Task: estimate the r²SCAN+rVV10 shifted to the HSE06 gap result for Br3 Cs2 K5 O2 (I4/mmm, tetragonal).
Answer: n(E ⊥ c) at 589 nm 1.68 and refractive index nc at 589 nm 1.78

Q: What does r²SCAN+rVV10 shifted to the HSE06 gap give for F14 Sb2 Xe1 (P1̄, triclinic)?
A: The 589 nm refractive index along an indicatrix axis inclined at 31° to b is 1.46, the index of refraction at 589 nm along a principal axis tilted 53° from a is 1.59 and the 589 nm refractive index for polarization 25° off the c-axis is 1.64.

Task: estimate the r²SCAN shifted to the HSE06 gap result for Ca2 Li3 S6 Ta1 (C2/m, monoclinic).
Answer: 589 nm refractive index for polarization 32° off the c-axis 2.71, refractive index along the b axis at 589 nm 2.75 and index of refraction at 589 nm along a principal axis tilted 13° from a 2.76

Q: What does r²SCAN shifted to the HSE06 gap give for F1 O1 Sc1 (P2₁/c, monoclinic)?
A: The index of refraction at 589 nm along a principal axis tilted 27° from a is 1.75, the refractive index along the b axis at 589 nm is 1.81 and the 589 nm refractive index for polarization 25° off the c-axis is 1.83.

Q: What does r²SCAN+rVV10 shifted to the HSE06 gap give for Li1 S3 Th1 Tl1 (Cmcm, orthorhombic)?
A: The refractive index for 589 nm light polarised parallel to the a-axis is 2.71, the refractive index along the b axis at 589 nm is 2.57 and the refractive index nc at 589 nm is 2.59.

Q: What does r²SCAN+rVV10 shifted to the HSE06 gap give for C₆H₈CuN₁₀O₂ (P2₁/c, monoclinic)?
A: The 589 nm refractive index for polarization 16° off the c-axis is 1.68, the refractive index along the b axis at 589 nm is 1.70 and the index of refraction at 589 nm along a principal axis tilted 49° from a is 1.82.

Q: What does r²SCAN shifted to the HSE06 gap give for Ce1 Na4 Np3 S8 (R3̄m, rhombohedral)?
A: The n(E ⊥ c) at 589 nm is 2.98 and the refractive index nc at 589 nm is 2.31.

Task: estimate the r²SCAN shifted to the HSE06 gap result for Li1 O4 Pt1 Tl1 (Imma, orthorhombic).
Answer: refractive index for 589 nm light polarised parallel to the a-axis 2.43, refractive index along the b axis at 589 nm 2.31 and refractive index nc at 589 nm 2.38